Calculated properties

| formula | space group | system | method | calculated electronic band gap [eV] |
|---|---|---|---|---|
| Co2ZnSn4(10-11) | R-3m, rhombohedral | 3.6-Å-thick slab | r²SCAN | 0.0 |
| Tl2HgBr4(110) | C2/m, monoclinic | 8.4-Å-thick slab | HSE | 3.8 |